Q: What does r2SCAN+U give for NaVO3 in R3m?
A: The magnetic moment per atom is 0.0 Bohr magnetons per atom.

Q: What does DFT-PBEsol give for BiSnPt6 in Cmcm, orthorhombic?
A: The magnetic moment per atom is 0.0 Bohr magnetons per atom.

Q: What does BEEF-vdW give for Tl2NdCa in P4/mmm, tetragonal (remark: 4f moments left out)?
A: The magnetic moment per atom is 0.0 Bohr magnetons per atom.

Q: What does optB86b-vdW give for AlGeS3 in R-3?
A: The magnetic moment per atom is 0.0 Bohr magnetons per atom.